With HSE06-D3(BJ)//r2SCAN+rVV10, we obtain for MoOCl4 adsorbed on a full inhibitor layer of ethanol (bound by EtOH + OH* → C2H5O* + H2O; 5.4 per nm²), less one molecule per cell, on OH-terminated amorphous Al₂O₃ (7.2 OH nm⁻²) (1.11 nm² cell) (remark: not checked against measurements; one patch of a glass that a learned potential made; the slab has a lower form) a molecular adsorption energy (negative if bound) of -0.79 eV.